First-principles data

MoO8TaV in Cm, No. 8 (pressurized to 10 GPa) was studied in PBEsol, where its hole mass (harmonic mean over directions) equals 2.057 m_e.

Ba2SrTi3O9 in Cmmm (at 5 GPa) was studied in PBE (remark: doubtful), where its hole mass (harmonic mean over directions) equals 1.112 m_e.